DFT results

[GGA-PBEsol] hexagonal lanthanum tribromide (0001), d_slab = 20.0 Å: electron affinity = 3.41 eV
[HISS] CaMg₂S₃ (010) (Immm), d_slab = 5.4 Å: electron affinity = 1.64 eV
[r²SCAN] Cd2HgSeTe2 (Cm), (010) surface, 4.5 Å film: electron affinity = 3.56 eV
[HSE12s+SOC] TiGeO4, (100) film, about 9 Å thick (on the ordered crystal's own axes), with Hf for the outermost Ti: electron affinity = 3.25 eV
[r²SCAN] Ga4AlAsSb4 (Cm), (010) surface, 4.3 Å film: electron affinity = 3.76 eV
[r²SCAN] KRhTe₂ (11-20) (R3m), d_slab = 10.2 Å: electron affinity = 3.52 eV
[HSE12] GeO₂ (germanium(IV) oxide) (Pnma), (100)-oriented surface, d_slab = 9.7 Å: electron affinity = 3.38 eV
[rVV10] AcSbOSe₂ (P4/nmm), nanosheet, thickness 1 layer: electron affinity = 5.06 eV
[GGA-PBEsol] GaAlAsSb (Pmc21), (110) surface, 14.4 Å film: electron affinity = 4.03 eV
[r²SCAN] CaTiO3 (R-3), (10-11) surface, 8.7 Å film: electron affinity = 1.13 eV
[HSE06] Ag2HgSI2 (Cmc21), (100) surface, 20.3 Å film: electron affinity = 4.09 eV
[HSE06] Rb₂NbO₃F, film with its surfaces parallel to the (100) planes, approx. thickness 10 Å, Cs instead of the outermost Rb: electron affinity = 2.71 eV